Calculations on MnRuAl3 (space group I4mm) with r²SCAN, with independent particles yield an Im(ñ) of the film at 193 nm of 2.29, a n_film(193 nm) of 2.10 and a film thickness required to reach an optical density of 3 at 193 nm of 46 nm.
With r²SCAN, we obtain for InLuCa2Se4 (space group Cmmm) a theoretical density of 5.29 g/cc, a formation energy ΔEcp relative to the most competing phases of 51 meV/atom and a cohesive energy per atom of 4.48 eV per atom.
Calculations on TaLaCa2O6 (space group P-1) with r²SCAN yield a shear modulus G of 69 GPa and a modulus of elasticity in tension of 177 GPa.
Calculations on Be5HgI12 (space group I222) with DD-RSH-CAM with spin-orbit coupling yield a calculated DD-RSH-CAM minimum direct gap minus fundamental gap of 0.00 eV.
With r²SCAN+rVV10, we obtain for Bi2In2RbCs5As2(10-1) surface (space group Cm) (remark: may be polar) a specific surface energy of 0.28 J/m2.
With r²SCAN+rVV10, we obtain for Be2ZnHgTe4 (space group I-4) a theoretical density of 6.23 g/cc, a formation energy ΔEcp relative to the most competing phases of 15 meV/atom and a cohesive energy per atom of 2.90 eV per atom.
With strained cells' stresses (r²SCAN+rVV10), we obtain for SbSiTe3 (space group R-3) (temperature: 600, bands: hse06, carriers: holes, doping: 19) a longitudinal modulus used as AMSET input of 44 GPa.
With r²SCAN+D4, we obtain for Ge3Si2As (space group R-3m) an enthalpy of formation of 0.01 eV per atom.
With r²SCAN, we obtain for Hf6C3N4 (space group R3) a theoretical density of 11.53 g/cc, a formation energy ΔEcp relative to the most competing phases of 201 meV/atom and a cohesive energy per atom of 7.53 eV per atom.
Calculations on Zn3Tl2S4 (space group Ibam) with HSE06 yield a calculated lowest direct bandgap of 2.32 eV.
Calculations on Cu6YSi2 (space group P4/mmm) (spin-orbit: if heavy) with r²SCAN yield a line resistivity at 8 nm linewidth and 300 K (square cross-section, r2SCAN with any spin-orbit coupling correction) of 20.2 μΩ cm.
Calculations on Bi2In2Se5 (space group P-3m1) with r²SCAN+rVV10 yield a calculated VBM–CBM gap of 0.00 eV.
Calculations on Se2S (space group P21/c) with r²SCAN yield a bulk modulus B0 of 11 GPa.
Calculations on WFeRa2O6 (space group I4/mmm) with r²SCAN+U yield a volume per atom of 14.3 Å3/atom.
Calculations on VFe2Si (space group Fm-3m) (double counting: fixed, bands: r2scan, kelvin: 600) with r²SCAN+DMFT at 600 K with a fixed double counting, paramagnetic, with an assumed rate for phonons (remark: with mostly assumed scattering) yield an electrical resistivity at 600 K from dynamical mean-field theory of 113 μΩ cm.
Calculations on Pt2PdZn2O8 (space group C2/m) with HSE06 yield a calculated VBM–CBM gap of 0.96 eV.
With r²SCAN, we obtain for W2TaGeSi5(20-1) surface (space group C2) a work function Φ of 4.44 eV.
With r²SCAN+rVV10, we obtain for CuAsSe2 (space group Pnma) a shear modulus G of 23 GPa and a modulus of elasticity in tension of 59 GPa.
With r²SCAN, we obtain for Mo6O3Br8 (space group Pm-3m) a theoretical density of 4.67 g/cc, a formation energy ΔEcp relative to the most competing phases of 219 meV/atom, a cohesive energy per atom of 4.03 eV per atom and a density of states at the Fermi level of 0.63 per eV per atom.
Calculations on LiNbO3-type ZnTiO3 (space group R3c) with r²SCAN yield a high-frequency dielectric constant of 5.52, a min ω_opt(Γ) of 127 cm^-1 and a wavenumber of the highest vibrational mode at the Brillouin zone center with TO–LO splitting of 791 cm^-1.
Calculations on Al4Ho5 (space group P63/mcm) with r²SCAN yield a volume per atom of 24.5 Å3/atom.
With a learned potential, harmonic, on a structure that the potential relaxed and DFT didn't, we obtain for YBaK2Se3I (space group P21/m) a minimum optical mode frequency at Γ from a machine-learning force field (MLFF, imaginary modes negative) of 42 cm^-1, an ω_max(Γ) (MLIP, no LO-TO splitting) of 201 cm^-1, a lowest vibrational wavenumber among modes that double the unit cell (machine-learned force field, negative when imaginary) of 22 cm^-1, a largest imaginary phonon frequency from a machine-learning potential (given as negative, 0 if none) of 0 cm^-1, a maximum phonon frequency (machine-learning potential) of 221 cm^-1 and a mean phonon frequency ⟨ω⟩ (MLIP) of 113 cm^-1.
With r²SCANh, we obtain for WNb5Li5O18 (space group P1) a high-frequency dielectric constant of 3.94, a min ω_opt(Γ) of 77 cm^-1 and a wavenumber of the highest vibrational mode at the Brillouin zone center with TO–LO splitting of 882 cm^-1.
With r²SCAN, we obtain for InCl (space group Fm-3m) a theoretical density of 3.83 g/cc, a formation energy ΔEcp relative to the most competing phases of 75 meV/atom and a cohesive energy per atom of 2.74 eV per atom. When InCl (P213) is measured, the density is 4.19 g/cm³ (yellow form) and the cohesive energy is 2.95 eV per atom.